DFT results

Compound & Symmetry & Functional & 3d orbital population per Sc atom (occupied states) & Mean energy of the filled scandium 3d states measured from the Fermi level [eV] & 5d orbital population per Ir atom (occupied states) & Mean energy of the filled iridium 5d states measured from the Fermi level [eV] & 4s orbital population per Ga atom (occupied states) & Mean energy of the filled gallium 4s states measured from the Fermi level [eV] \\
\hline
Sc4Ir2Ga & R-3m & DFT (r2SCAN) & 1.8 & -2.19 & 8.1 & -2.89 & 1.3 & -6.73 \\